Computed values

We ran optB88-vdW//rev-vdW-DF2 on NO on EtCp-precovered Ir(111) (1.9 EtCp/nm²) (1.61 nm² cell) (remark: the same calculation in rev-vdW-DF2 missed its lab check on clean surfaces; the layer rearranges into a lower form than its reference) and found that its adsorption energy (negative if bound) is -2.25 eV. When atomic I adsorbed on Al-terminated RuAl(100) precovered with 5.6 I per nm² (1.07 nm² cell) is calculated with rev-vdW-DF2 (remark: this method missed its lab check on clean surfaces), the adsorption energy (negative if bound) is -2.43 eV and the change in adsorption energy from the clean surface (positive if weaker) is 0.69 eV. We ran RPBE//rev-vdW-DF2 on the CF₄ adsorbate on Rh(100) (remark: the same calculation in rev-vdW-DF2 missed its lab check) and found that its adsorption energy (negative if bound) is 0.08 eV and its formation energy (against HF(g), CH4(g) and H2(g)) is 3.05 eV. When Hf(MeCp)2Me(OMe) adsorbed on bare β-Mo2N(001) (coverage 0.69 per nm², intact) is calculated with r2SCAN+rVV10 (remark: this method missed its lab check; partly dissociated, with a bond stretched by over 18%; the surface is metastable, as it has a lower form), the adsorption energy (negative if bound) is -3.04 eV. When adsorbed H₂O on chd-precovered (1.9 nm⁻²) Ru(0001) (1.59 nm² cell, chd: 1,3-cyclohexadiene) is calculated with rev-vdW-DF2 (remark: this method missed its lab check on clean surfaces), the adsorption energy (negative if bound) is -0.52 eV. When RuO₄ on clean GaAs(110) (coverage 0.74 per nm², intact) is calculated with r2SCAN+rVV10 (remark: this method missed its lab check; partly dissociated, with a bond stretched by over 18%; a bond of the surface opens), the adsorption energy (negative if bound) is -2.64 eV. When Hf(NMe2)4 adsorbed on fluorinated anatase TiO2(001), with 4.7 terminal F per nm² (coverage 0.78 per nm², intact) is calculated with RPBE-D3//r2SCAN+rVV10 (remark: not checked against measurements; the real surface's reconstruction is left out; at best metastable, as a reacted form is lower in r2SCAN+rVV10), the adsorption energy (negative if bound) is -2.39 eV. When AlF₃ on Al-terminated ZrAl₃(110) with the ZrAl₃-type (D0₂₃) structure is calculated with r2SCAN+rVV10//rev-vdW-DF2 (remark: the same calculation in rev-vdW-DF2 missed its lab check), the adsorption energy (negative if bound) is -2.56 eV and the formation energy (against Al(s), HF(g) and H2(g)) is -6.35 eV. When SiH₃N(CH₃)₂ adsorbed at 0.7 iPr-DAD nm⁻² precoverage on the Si-terminated CoSi₂(111) surface (1.49 nm² cell, iPr-dad: 1,4-diisopropyl-1,4-diazabutadiene) is calculated with rev-vdW-DF2 (remark: this method missed its lab check on clean surfaces; it may split as it lands), the adsorption energy (negative if bound) is -0.94 eV. We ran optB88-vdW//rev-vdW-DF2 on N₂O on Mo(110) with 10.7 preadsorbed O atoms per nm² (1.12 nm² cell) (remark: the same calculation in rev-vdW-DF2 missed its lab check on clean surfaces; the layer rearranges into a higher form than its reference, and a lower one may exist; an adsorbed state may be short-lived; it may split as it lands; the layer has a lower arrangement that the search missed) and found that its adsorption energy (negative if bound) is -1.61 eV. When MoO₂Cl₂ adsorbed on the Cl-precovered (4.8 nm⁻²), Si-terminated (112) surface of tetragonal MoSi₂ (1.24 nm² cell) is calculated with optB88-vdW//rev-vdW-DF2 (remark: the same calculation in rev-vdW-DF2 missed its lab check on clean surfaces; the surface itself rearranges; the layer rearranges into a higher form than its reference, and a lower one may exist), the adsorption energy (negative if bound) is -2.20 eV. When MoF₆ on C-type (bixbyite) Y₂O₃(111) after fluorination to 3.1 bridging F per square nanometre (coverage 0.52 per nm², intact) is calculated with ωB97M-V//r2SCAN+rVV10 (remark: not checked against measurements; partly dissociated, with a bond stretched by over 18%; a bond of the surface opens), the adsorption energy (negative if bound) is -3.04 eV. We ran r2SCAN+rVV10//rev-vdW-DF2 on SiH3N(CH3)2 adsorbed on Ni-terminated δ-Ni2Si(100) (axes b < a < c) precovered with 5.7 CO per nm² (1.05 nm² cell) (remark: the same calculation in rev-vdW-DF2 missed its lab check on clean surfaces; the layer rearranges into a higher form than its reference, and a lower one may exist; an adsorbed state may be short-lived; it may split as it lands) and found that its adsorption energy (negative if bound) is -1.86 eV and its change in adsorption energy from the clean surface (positive if weaker) is 0.69 eV. When Ti(OiPr)4 adsorbed on bare MgO(100) (coverage 0.57 per nm², intact) is calculated with r2SCAN+rVV10 (remark: not checked against measurements), the adsorption energy (negative if bound) is -2.56 eV. When CH3 adsorbed on Al/Co-terminated CoAl(110) precovered with 7.7 CH3 per nm² (0.91 nm² cell) is calculated with RPBE//rev-vdW-DF2 (remark: the same calculation in rev-vdW-DF2 missed its lab check on clean surfaces; the program warned about an electronic state), the adsorption energy (negative if bound) is -0.61 eV and the change in adsorption energy from the clean surface (positive if weaker) is 1.08 eV. We ran rev-vdW-DF2 on WOCl4 adsorbed on Si-terminated tetragonal WSi2(112) precovered with 3.2 N(CH3)2 per nm² (1.24 nm² cell) (remark: this method missed its lab check on clean surfaces) and found that its adsorption energy (negative if bound) is -2.20 eV. We ran RPBE//rev-vdW-DF2 on SiH2I2 adsorbed on Ru/Si-terminated CsCl-type RuSi(110) precovered with 6.2 CO per nm² (0.97 nm² cell) (remark: the same calculation in rev-vdW-DF2 missed its lab check on clean surfaces; it may split as it lands) and found that its adsorption energy (negative if bound) is 0.70 eV and its change in adsorption energy from the clean surface (positive if weaker) is 1.49 eV. We ran optB88-vdW//rev-vdW-DF2 on TiF₄ adsorbed on the Al-terminated Al₃Ti(110) surface precovered with 17.1 Al atoms/nm² (1.4 nm² cell) (remark: the same calculation in rev-vdW-DF2 missed its lab check on clean surfaces) and found that its adsorption energy (negative if bound) is -0.58 eV. We ran optB88-vdW//rev-vdW-DF2 on a SiH₃N(CH₃)₂ adsorbate on Si-terminated Mo₃Si(110) bearing 8.9 Cl atoms nm⁻² (1.35 nm² cell) (remark: the same calculation in rev-vdW-DF2 missed its lab check on clean surfaces) and found that its adsorption energy (negative if bound) is -0.54 eV. We ran rev-vdW-DF2//r2SCAN+rVV10 on BCl3 adsorbed on Si(111), with one F on each top Si atom (coverage 0.87 per nm², intact) (remark: not checked against measurements; an idealized termination; at best metastable, as a reacted form is lower in r2SCAN+rVV10) and found that its adsorption energy (negative if bound) is -0.22 eV. We ran optB88-vdW//rev-vdW-DF2 on CH3 adsorbed on Co/Si-terminated CoSi(100) precovered with 3.4 CH2CHCH2 per nm² (1.17 nm² cell) (remark: the same calculation in rev-vdW-DF2 missed its lab check on clean surfaces) and found that its adsorption energy (negative if bound) is -1.82 eV and its change in adsorption energy from the clean surface (positive if weaker) is 0.42 eV. We ran rev-vdW-DF2//r2SCAN+rVV10 on SiH(NMe2)3 adsorbed on hydroxylated rutile SnO2(110), with 4.7 terminal OH and 4.7 bridging OH per nm² (coverage 0.78 per nm², intact) (remark: not checked against measurements; depends on the slab's thickness; at best metastable, as a reacted form is lower in r2SCAN+rVV10) and found that its adsorption energy (negative if bound) is -0.70 eV. We ran RPBE//rev-vdW-DF2 on SiH₂Br₂* on Si-terminated Mo₅Si₃(110) (remark: the same calculation in rev-vdW-DF2 missed its lab check) and found that its adsorption energy (negative if bound) is -0.48 eV and its formation energy (against HBr(g), SiH4(g) and H2(g)) is -1.86 eV. When Zr(NMe2)4 adsorbed on bare β-Si3N4(0001) (coverage 0.67 per nm², intact) is calculated with rev-vdW-DF2//r2SCAN+rVV10 (remark: not checked against measurements; partly dissociated, with a bond stretched by over 18%; the surface is metastable, as it has a lower form), the adsorption energy (negative if bound) is -8.01 eV. When the Al(C₂H₅)₃ adsorbate on the IrAl(110) slab with mixed Al–Ir termination and a pre-existing adlayer of 2.9 PF₃ units per nm² (1.02 nm² cell) is calculated with rev-vdW-DF2 (remark: this method missed its lab check on clean surfaces; a bond is so stretched that an adsorbate may be little more than its pieces; an adsorbed state may be short-lived; it may split as it lands), the adsorption energy (negative if bound) is -1.32 eV and the change in adsorption energy from the clean surface (positive if weaker) is 0.74 eV. When SiF₄ on C-type (bixbyite) In₂O₃(111) after fluorination to 3.4 bridging F per square nanometre (coverage 0.56 per nm², intact) is calculated with r2SCAN+rVV10 (remark: not checked against measurements; a bond of the surface opens), the adsorption energy (negative if bound) is -1.17 eV. We ran r2SCAN+rVV10//rev-vdW-DF2 on SiH3Cl adsorbed on Ni/Si-terminated NiSi(111) precovered with 1.9 dmap per nm² (1.54 nm² cell, dmap: 1-dimethylamino-2-propoxide) (remark: the same calculation in rev-vdW-DF2 missed its lab check on clean surfaces; the layer has a lower arrangement that the search missed) and found that its adsorption energy (negative if bound) is -0.84 eV. We ran ωB97M-V//r2SCAN+rVV10 on HNEt2 adsorbed on bare monoclinic HfO2(-111) (coverage 0.76 per nm², intact) and found that its adsorption energy (negative if bound) is -1.75 eV. We ran optB88-vdW//rev-vdW-DF2 on SiCl₄ adsorbed on the Si-terminated NiSi₂(111) surface precovered with 13.0 Si atoms/nm² (1.15 nm² cell) (remark: the same calculation in rev-vdW-DF2 missed its lab check on clean surfaces) and found that its adsorption energy (negative if bound) is -0.60 eV and its change in adsorption energy from the clean surface (positive if weaker) is -0.08 eV. We ran HSE06-D3//r2SCAN+rVV10 on W(NtBu)2(NMe2)2 adsorbed on bare Si0.5Ge0.5(100), with buckled dimers (p(2×2)) (coverage 0.41 per nm², intact) (remark: the same calculation in r2SCAN+rVV10 missed its lab check; partly dissociated, with a bond stretched by over 18%; one random arrangement of the alloy) and found that its adsorption energy (negative if bound) is -3.43 eV. We ran RPBE//rev-vdW-DF2 on TiCpCl3 adsorbed on Si-terminated C54-TiSi2(111) precovered with 3.3 (Cp) per nm² (1.82 nm² cell) (remark: the same calculation in rev-vdW-DF2 missed its lab check on clean surfaces) and found that its adsorption energy (negative if bound) is 0.81 eV. When AlH3(N(CH3)3) adsorbed on Al-terminated θ-CuAl2(001) precovered with 0.5 iPr-amd per nm² (1.83 nm² cell, iPr-amd: N,N'-diisopropylacetamidinate) is calculated with rev-vdW-DF2 (remark: this method missed its lab check on clean surfaces), the adsorption energy (negative if bound) is -1.65 eV.